Simulation summary

Zn3RuCa2 in R-3m, no. 166 was studied in r2SCAN, where its shear modulus equals 33 GPa and its elastic modulus (E) equals 87 GPa.
Within r2SCAN+rVV10, Y2ScN3 in P-3m1 is found to have a shear modulus of 137 GPa and an elastic modulus (E) of 329 GPa.
BaRh2Bi2 in P21/m was studied in r2SCAN+rVV10, where its shear modulus equals 25 GPa and its elastic modulus (E) equals 67 GPa.
Rh4CaP3 in P4/mmm, no. 123 was studied in r2SCAN, where its shear modulus equals 88 GPa and its elastic modulus (E) equals 224 GPa.
Within PBEsol, Nb4TiC4 in I4/m, no. 87 is found to have a shear modulus of 156 GPa and an elastic modulus (E) of 385 GPa.
Li4OBr2 in I4/mmm was studied in r2SCAN, where its shear modulus equals 24 GPa and its elastic modulus (E) equals 58 GPa.
RhTiAs in Pnma, no. 62 was studied in r2SCAN, where its shear modulus equals 82 GPa and its elastic modulus (E) equals 216 GPa.
Hf2YB6 in P6/mmm, no. 191 was studied in PBEsol, where its shear modulus equals 227 GPa and its elastic modulus (E) equals 512 GPa.
Within PBEsol, ThSr2O4 in Pbam, no. 55 is found to have a shear modulus of 49 GPa and an elastic modulus (E) of 126 GPa.
Ba2CaP2 in P21/c was studied in r2SCAN+rVV10, where its shear modulus equals 15 GPa and its elastic modulus (E) equals 39 GPa.
SrPtTeO6 in P312 was studied in r2SCAN, where its shear modulus equals 48 GPa and its elastic modulus (E) equals 125 GPa.
InGd3O6 in Ia-3, no. 206 was studied in r2SCAN+rVV10, where its shear modulus equals 53 GPa and its elastic modulus (E) equals 143 GPa.